Simulation summary

## the gas-phase reaction AsI3 → AsI2 + I
PBE0-D3(BJ) results
As-L bond length in the reactant (L = leaving ligand, bound through I): 2.553 angstrom
sum of Wiberg-Mayer bond orders to the leaving ligand: 0.99
relaxed force constant of the cleaved bond, before cleavage: 147 N/m
Σq_Bader over the atoms of the leaving ligand, reactant state: -0.20 e
electronic dissociation energy to unrelaxed fragments: 216 kJ/mol